First-principles data

Q: What does PBE+SOC give for In5Sn (space group R32) (remark: doubtful: the k-mesh, or the interpolation on it, may be too coarse)?
A: The average DOS within approximately ±0.2 eV of the Fermi level is 0.521 states/eV per atom.

Task: estimate the LDA result for an isolated sheet of indium monotelluride (InTe).
Answer: min. optical phonon freq. at Γ (imag. as negative) 31.43 cm^-1

Task: estimate the PBEsol result for AgIn₂Sn₂ (space group I4/mmm) (uniaxial ε_[110] = +2%, ε⊥ = 0).
Answer: average DOS within approximately ±0.2 eV of the Fermi level 0.431 states/eV per atom and tension-positive uniaxial stress 1.437 GPa

Task: estimate the PBE+D3(BJ) result for TlInNP (space group R3m) (3 GPa).
Answer: calculated Eg 0.00 eV